First-principles data

compound; symmetry; case; functional; remark; result
Fr₂MoAuI₆; Fm3̄m, #225; -; B1WC; -; magnetic moment 0.30 μB per atom
CsAuCl6; R-3; -; r2SCAN+D3(BJ)-ATM; without LO-TO splitting; highest Γ-point phonon frequency 329 cm^-1
CaZr₂SO₈; Cmmm, #65; -; MS-B86bl; -; directionally averaged hole effective mass (harmonic mean) 3.026 mₑ
HfTa₂NbC₄; Pmmm, #47; cell parameters taken from VTa₂NbC₄; PBEsol; -; "avg. NN distance rNN 2.180 Å; average distance from the Hf site to its 6 nearest neighbors 2.197 Å"
AgBSe₂; C2/m, #12; -; r2SCAN; -; cell volume per atom 20.4 A^3/atom
Sc₂CuAgSn₂S₆; Cm, #8; -1% axial strain in the [100] direction; CAM-B3LYP; -; calculated bandgap energy 3.82 eV
Sn₄Se₃S₃; P2/m, #10; -; BEEF-vdW; -; "density of states N(E) averaged over approximately EF ± 0.4 eV 0.480 states/eV per atom; Hill-averaged shear modulus GH 8.95 GPa; Hill-averaged Young's modulus 22.96 GPa; highest zone-center phonon frequency of the computed cell 247.4 cm^-1; energy of mixing ΔE_mix (reference states: Sn₂Se₃ and Sn₂S₃, both in space group R3̄m) 6.695 meV per atom; Hill-averaged Poisson ratio 0.282"
La₄Pd₃O₈; I4/mmm, #139; -; PBEsol; -; "density of states N(E) averaged over approximately EF ± 0.4 eV 0.152 states/eV per atom; Hill-averaged shear modulus GH 37.57 GPa; Hill-averaged Young's modulus 103.7 GPa; C11 321.9 GPa; C12 138.0 GPa; C13 61.31 GPa"
La₄BiAsSb₂; P2/m, #10; -; PET-OMAD-S (machine-learned potential); -; K0 51 GPa
LiBaScSb₂; I4̄m2, #119; -; MACE-MPA-0 (machine-learned potential); -; "Hill-averaged shear modulus GH 13.65 GPa; Hill-averaged Young's modulus 35.12 GPa; C11 49.63 GPa; C12 15.20 GPa; C13 19.24 GPa; C33 40.65 GPa"
NbInSn; Cmcm, #63; -; r2SCAN; -; calculated bandgap energy 0.00 eV
RbBiCl₃F; Cm, #8; -; r2SCAN; -; Debye characteristic temperature from elastic data 169.4 K